Calculated properties

In-Ga-Zn oxide (amorphous, 2:3:1 metal atomic ratio), O atom (bonded to 2 In, 1 Ga and 1 Zn at 1.90 to 2.40 Å), quenched sample no. 8, free of defects by r2SCAN with semicore states (remark: such values missed their lab check; a learned potential made the glass) -> ¹⁷O NMR quadrupolar coupling parameter C_Q 3.86 MHz